hybrid DFT (HSE06) predicts that near-interface Si dangling bond (back bonds: 2 Si, 1 O) in HfO2 on Si(001) (0.5 Å deep in Si, interface 1, top HfO2/Si(001) interface) (remark: one site in one model; this method failed its lab check) has an energy of the +1/0 charge transition level above the valence-band maximum of silicon of 0.29 eV, an E_CBM(Si) − ε(+1/0) of 0.83 eV, a trap energy ET − EV for the +1/0 transition, with respect to the a-HfO2 valence band of 2.47 eV, a (+1/0) charge transition level below the CBM of amorphous HfO2 of 3.08 eV, an energy of the 0/-1 charge transition level above the valence-band maximum of silicon of 1.03 eV and an E_CBM(Si) − ε(0/-1) of 0.10 eV.
DFT (r2SCAN) predicts that an Au_C center in 3C-silicon carbide (F-43m) (remark: this charge state isn't settled) has a d_min(Au–Si), q = 0 of 2.27 Å and an Au displacement from the ideal lattice site, charge state 0 of 0.20 Å.
ωB97M-V//PBE0-D3(BJ) gives the gas-phase reaction Ru(nacnac)3 → Ru(nacnac)2 + nacnac (nacnac: N,N'-dimethyl-2,4-pentanediiminato) (remark: not checked against measurements; a ground state's spin is unsure) a BDE at 298 K of 334.3 kJ mol⁻¹, a reaction Gibbs energy, ΔrG, at T = 298 K and p = 1 bar of 257 kJ mol⁻¹, a reaction Gibbs energy, ΔrG, at T = 500 K and p = 1 bar of 205 kJ mol⁻¹ and a reaction Gibbs energy, ΔrG, at T = 700 K and p = 1 bar of 154 kJ mol⁻¹.
transition-state theory on rev-vdW-DF2//r²SCAN+rVV10 gives the reaction OH* + pyrrole → NC4H4* + H2O on non-crystalline SiO2 with 4.1 surface OH groups per square nanometer (A = 1.45 nm², P = 10 Pa) (remark: this method missed its lab check on sticking probabilities; an approximate top, which may be no true saddle; one patch of a glass that a learned potential made; the adsorbed and transition states count from slightly different forms of the surface; the slab has a lower form) a common logarithm of the net per-site reaction rate in s⁻¹ at 150 °C, competition from other reactions ignored of -9.7, a common logarithm of the net per-site reaction rate in s⁻¹ at 250 °C, competition from other reactions ignored of -7.9, a common logarithm of the net per-site reaction rate in s⁻¹ at 350 °C, competition from other reactions ignored of -6.7 and a common logarithm of the net per-site reaction rate in s⁻¹ at 450 °C, competition from other reactions ignored of -5.8.
LAK on r²SCAN geometries gives an O atom (bonded to 3 Ga; 3.14 Å from the defect) at interstitial H (charge +1; as a hydroxyl; nearest metals Ga at 2.5 Å, Zn at 2.5 Å, Zn at 2.5 Å, Zn at 2.6 Å and Ga at 3.0 Å) in am-InGaZnO4 (remark: such values missed their lab check; a learned potential made the glass) a C_Q (e²qQ/h) of ¹⁷O of 5.30 MHz.
r²SCAN+rVV10 gives a free-standing (100) film of 6 cation layers cut from non-polar orthorhombic (Pbcn) HfO2 (indexed on a 4.9 × 5.7 × 5.2 Å cell, in-plane lattice relaxed, with areas as cut, bare) (remark: not checked against measurements) an avg. cation Bader charge, cation layer no. 1 from surface, avg. of both faces of 2.54 e, an avg. cation Bader charge, cation layer no. 2 from surface, avg. of both faces of 2.67 e and an avg. cation Bader charge, cation layer no. 3 from surface, avg. of both faces of 2.67 e.
r²SCAN on HSE06 geometries predicts that a N_O center in zircon (ZrSiO4) (charge 0, spin 1/2, about Cs symmetry, nucleus: O with 1 Si at 1.62 Å and 2 Zr at 2.13 to 2.27 Å, 2.81 Å from the atom with the most spin, mean of 2 alike) (remark: in a test radical the isotropic part was over 25% off the all-electron value) has an isotropic part of the ¹⁷O hyperfine tensor of -2.89 MHz and an axial component of the ¹⁷O hyperfine tensor, (A∥ − A_iso)/2 of -3.17 MHz.
rev-vdW-DF2 gives the reaction cyclo[CCCH(O)CHCHCH]* + O* → cyclo[CCCCH(O)CHCH]* + OH* on Mo(321) (remark: not checked against measurements) a reaction energy with each species adsorbed separately of 0.78 eV.